First-principles data

| Formula | Case | Method | Remark | Result |
|---|---|---|---|---|
| H* on Si-terminated TiSi(210) (lattice constants b < c < a) | - | rev-vdW-DF2 | - | d_min(H–Si), adsorbate H to surface Si 1.77 Å; d_min(H–Ti), adsorbate H to surface Ti 1.94 Å |
| atomic H adsorbed on Si-terminated C54-TiSi2(111) precovered with 8.8 Br per nm² | slab cell with a surface area of 1.36 nm² | rev-vdW-DF2 | the surface itself rearranges; the layer has a lower arrangement that the search missed; the search may have missed a lower arrangement of the layer; may include a further rebuilding of the surface; the layer is metastable | d_min(H–Si), adsorbate H to surface Si 1.61 Å; d_min(H–Ti), adsorbate H to surface Ti 1.89 Å |
| atomic H on Cl/Si(100)-(2×1) with a single Cl bonded to every dimer atom | coverage of 0.85 nm⁻² | r2SCAN+rVV10 | a bond of the surface opens | d_min(H_ads-Si_surf) 1.49 Å |
| atomic H coadsorbed with 15.9 preadsorbed Si atoms per nm² on Rh(111) | slab cell with a surface area of 1.57 nm² | rev-vdW-DF2 | - | d_min(H–Si), adsorbate H to surface Si 1.49 Å |
| AlHMe2 adsorbed on bare NiSi(010), in the setting Pnma, whose b is the shortest axis | molecular adsorbate, areal density 0.89 nm⁻² | rev-vdW-DF2 | may include a relaxation of the slab itself; partly dissociated, with a bond stretched by over 18%; the thin slab distorts; the surface is metastable, as it has a lower form; at best metastable, as a reacted form is lower in r2SCAN+rVV10 | d_min(H_ads-Si_surf) 1.56 Å |